DFT results

According to r2SCAN+rVV10, an indium-for-iridium substitution (site 2 of 2) in Ti$_6$Ir$_7$Al$_{16}$ in Fm-3m (1 in 7) has a DOS near E$_F$ (about ±0.4 eV) of 0.316 states/eV per atom. According to HSE06 hybrid DFT, a neutral tin interstitial in La$_2$Rh$_4$CuSn$_3$ in P-4m2 (30-atom cell) has a DOS near E$_F$ (about ±0.4 eV) of 0.419 states/eV per atom.